DFT-r2SCAN predicts that TlAgSeO₄ (I4̄) has a formation energy of -0.7 eV/atom.
DFT-r2SCAN gives BaPt3Ge2 (C2/m) a formation energy of -0.7 eV/atom.
r2SCAN+rVV10 gives Na₂BiInTe₄ (P2/m) a formation energy of -0.7 eV/atom.
DFT-r2SCAN gives FeNi₇ (Fm3̄m) a formation energy of -0.1 eV/atom.
DFT-r2SCAN predicts that CaIrIn₄ (Cmcm) has a formation energy of -0.4 eV/atom.
DFT-r2SCAN gives Ti₄Ir₂Zn₃ (C2/m) a formation energy of -0.5 eV/atom.
DFT-r2SCAN gives Mn₃Rh (I4/mmm) a formation energy of -0.3 eV/atom.
DFT-r2SCAN predicts that Rb₂UO₂F₄ (C2/m) has a formation energy of -3.3 eV/atom.